Simulation summary

Task: estimate the LDA result for Ti3RuAl2N2 (space group P3m1) (remark: doubtful: it includes the strain energy of another functional's geometry).
Answer: ΔH_f -1.05 eV per atom

Task: estimate the WC result for Ba2HfPtO6 (space group Fm-3m).
Answer: orientationally averaged effective hole mass (harmonic average) 1.867 m_e

Q: What does optB86b-vdW give for Cu2Pb3GeAs6 (space group P1) (remark: doubtful: it includes the strain energy of another functional's geometry)?
A: The CuGe2As3–CuPb2As3 mixing energy (Cc endmembers as reference) is 9.767 meV atom⁻¹.

Task: estimate the HSE06 result for Nb3Ru (space group Fm-3m).
Answer: atomic volume 16.3 Å3/atom

Task: estimate the PBEsol+DMFT result for NiZn3 (space group I4/mmm).
Answer: theoretical E_gap 0.00 eV

Q: What does PBEsol give for SrMg2AsP (space group P-3m1) (2/2 SL)?
A: The single-crystal elastic constant C33 is 95.27 GPa, the single-crystal elastic constant C44 is 45.07 GPa, the Poisson's ratio from the Hill-averaged bulk and shear moduli is 0.204, the v_L (polycrystal) is 5.627 km s⁻¹, the v_t (polycrystal) is 3.430 km s⁻¹ and the θ_D^el is 392.8 K.

Q: What does PBEsol+DMFT give for CoZn (space group Pm-3m)?
A: The theoretical E_gap is 0.00 eV.

Q: What does LDA give for thallium fluoride (space group P4/nmm) (under 0.5 GPa pressure)?
A: The lowest Γ-point phonon frequency excluding acoustic modes (imaginary reported as negative) is 41.28 cm^-1.

Q: What does LDA give for SrMgTe2 (space group R-3m)?
A: The θ_D^el is 240.6 K.

Q: What does PBEsol give for VIr2Zn (space group P4/mmm) (under 2 GPa pressure)?
A: The atomic volume is 13.4 Å3/atom.

Task: estimate the LDA result for HfZrGe2O8 (space group I-4m2) (+3% biaxial strain in the (100) plane).
Answer: theoretical E_gap 3.88 eV

Q: What does PET-MAD-S 1.6 (machine-learned potential) give for ordered In0.25Ga0.75As0.5P0.5 (space group Amm2)?
A: The highest Γ-point phonon frequency of the simulation cell is 337.9 cm^-1.

Task: estimate the HSE06 result for Ba4Zn3AgGe4 (space group I-42m).
Answer: lowest Γ-point phonon frequency excluding acoustic modes (imaginary reported as negative) 46.25 cm^-1

Task: estimate the PBEsol result for Cs2MnI5Br (space group I4mm).
Answer: lowest Γ-point phonon frequency excluding acoustic modes (imaginary reported as negative) 25.93 cm^-1

Q: What does PBEsol give for SrTiGe (space group P4/nmm) (on the lattice of SrMnGe)?
A: The average nearest-neighbor distance is 2.777 Å and the ⟨d⟩ from the Ti site to its 4 NNs is 2.624 Å.

Q: What does r2SCAN+SOC give for Ti2NbAl3 (space group Cmmm)?
A: The atomic volume is 16.2 Å3/atom.

Q: What does LDA give for InAlBAs3 (space group P3m1)?
A: The single-crystal elastic constant C33 is 189.5 GPa, the single-crystal elastic constant C44 is 35.41 GPa, the Poisson's ratio from the Hill-averaged bulk and shear moduli is 0.281, the calculated Vickers hardness (empirical relation) is 5.906 GPa, the v_L (polycrystal) is 5.068 km s⁻¹ and the v_t (polycrystal) is 2.798 km s⁻¹.

Task: estimate the PBEsol result for Rb4CdP2 (space group R-3m).
Answer: conduction-band effective mass 0.26 m_e

Task: estimate the PBEsol result for TaCoCu4 (space group F-43m).
Answer: N(E) within ~0.2 eV of E_F 0.413 states/eV per atom, polycrystalline shear modulus in the Voigt-Reuss-Hill approximation 80.78 GPa, modulus of elasticity (Hill average) 214.6 GPa, single-crystal elastic constant C11 335.7 GPa, single-crystal elastic constant C12 145.2 GPa and single-crystal elastic constant C44 72.35 GPa

Task: estimate the PBEsol+U result for ordered Al0.5Ga0.5VO4 (space group C2/m).
Answer: orientationally averaged effective hole mass (harmonic average) 1.813 m_e and GaVO4–AlVO4 mixing energy (Cmcm endmembers as reference) -0.612 meV atom⁻¹

Task: estimate the r2SCAN result for ordered InP0.8As0.2 (space group I-4m2).
Answer: ΔH_f -0.37 eV per atom

Q: What does PBEsol give for CsGaS2-mC16?
A: The static k value is 8.9.

Q: What does MACE-MPA-0 (machine-learned potential) give for FeCu2Ga4 (space group I4/mmm) (under biaxial strain of -1% in the (100) plane)?
A: The strain energy is 1.864 meV atom⁻¹ and the half-trace of the in-plane stress tensor (compression negative) is -2.109 GPa.

Task: estimate the r2SCAN result for tialite (aluminum titanate) (-1% axial strain in the [001] direction).
Answer: theoretical E_gap 3.43 eV